Simulation summary

[r2SCAN meta-GGA] OsK4O4 (I4/m, #87): nearest-neighbour bond length d(Os–O) = 1.90 Å, nearest-neighbour bond length d(K–O) = 2.58 Å
[r2SCAN meta-GGA] GaNiCoTa (F-43m, #216): nearest-neighbour bond length d(Co–Ga) = 2.57 Å, nearest-neighbour bond length d(Ta–Ni) = 2.57 Å
[r2SCAN meta-GGA] GaCuPt (C2/m, #12): nearest-neighbour bond length d(Pt–Ga) = 2.50 Å, NN Cu–Cu separation = 2.60 Å
[r2SCAN meta-GGA] Rh2CrNa2Se6 (C2/m, #12): nearest-neighbour bond length d(Rh–Se) = 2.50 Å, nearest-neighbour bond length d(Cr–Se) = 2.54 Å, nearest-neighbour bond length d(Na–Se) = 2.98 Å